formula & symmetry & case & theory & result \\
\hline
Ca2Ga2O5 & Ima2 & - & DFT-HSE06 & calculated direct band gap 4.02 eV \\
chalcopyrite BeGeP$_2$ & - & - & DD-r2SCANH with spin-orbit coupling & lowest direct band-to-band transition energy minus band gap in DD-r2SCANH 0.38 eV \\
orthorhombic LaY$_2$Pt & Pnma & - & DFT-r2SCAN & mean atomic volume 29.7 A^3/atom \\
FeCo3Ni3 & R3m & (10-17) surface & DFT-r2SCAN & E$_{surf}$ 2.22 J m-2 \\
tetragonal ThP$_2$S$_6$ & P4$_2$/m & - & DFT-HSE06 & mean atomic volume 27.4 A^3/atom \\
triclinic C$_{14}$H$_7$O$_3$N$_2$Cl$_2$F & P$\bar{1}$ & - & G0W0 from r2SCAN, before the exciton & calculated G0W0 band gap without excitonic effects 4.65 eV \\
orthorhombic As$_2$TeSe$_2$ & Pmn2$_1$ & - & DFT-r2SCAN & mean atomic volume 32.4 A^3/atom \\
rhombohedral strontium hexafluorosilicate (SrSiF$_6$) & R$\bar{3}$m & - & DFT-HSE06 & calculated direct band gap 10.20 eV \\
BaMg3TiN4 & Cm & - & DFT-r2SCAN & ΔE$_f$ -1.20 eV atom⁻¹ \\
BaCaNi3Ge2 & Pmma & - & DFT-HSE06 & calculated band gap E$_g$ 0.00 eV \\
tetragonal cesium hexafluoroscandate (Cs$_3$ScF$_6$) & P4/mnc & - & r2SCAN+rVV10 & ΔE$_f$ -3.60 eV atom⁻¹ \\
beta-selenium dioxide & Pmc2$_1$ & - & r2SCAN+rVV10 & net spin moment 0.00 μB/atom \\
orthorhombic S$_3$SrTe & No. 33 & element: S, hole: whole & r2SCAN, with a whole hole & energy of the first inflection in the sulfur K-edge XANES in the full core-hole (FCH) approximation 2469.6 eV; full-core-hole first-peak position in S 1s XAS 2470.1 eV; cross-section σ at the first sulfur K-edge NEXAFS peak with a full 1s hole 0.141 Mb; energy of the strongest S K-edge peak (full core hole) 2470.1 eV \\
monoclinic Ti$_5$VC$_6$ & C2/m & - & DFT-r2SCAN & theoretical density 5.07 g cm⁻³; energy above the convex hull of competing phases 6 meV/atom; cohesive energy of the solid 7.06 eV atom⁻¹; DOS at E$_F$ 0.22 per eV per atom \\
orthorhombic CsAsCl$_4$ & Pbcm & - & DFT-r2SCAN & ΔE$_f$ -1.34 eV atom⁻¹ \\
monoclinic Sc$_2$Zr & C2/m & - & DFT-r2SCAN & ΔE$_f$ 0.00 eV atom⁻¹ \\